DFT results

With LDA on r2SCAN+rVV10 geometries, we obtain for a polar o-phase (Pca21) Hf0.5Zr0.5O2 (101) film with 8 layers of metal ions and vacuum on both sides (polar c axis, alternating Hf and Zr planes, 1×2 supercell, 1 OH⁻ adsorbed on the positive surface and 1 H⁺ on the negative surface per 74 Å² cell) (remark: not checked against measurements; sensitive to the arrangement of H) an E_vac at the face with positive polarisation charge referenced to E_vac at the face with negative polarisation charge of -0.60 eV.
With r2SCAN on r2SCAN+rVV10 geometries, we obtain for a polar o-phase (Pca21) ZrO2 (101) film with 8 layers of metal ions and vacuum on both sides (c as the polar axis, biaxial strain of +1.5%, no adsorbates) (remark: not checked against measurements; it may have no barrier to the lower form; only metastable) an E_vac at the face with positive polarisation charge referenced to E_vac at the face with negative polarisation charge of -1.28 eV.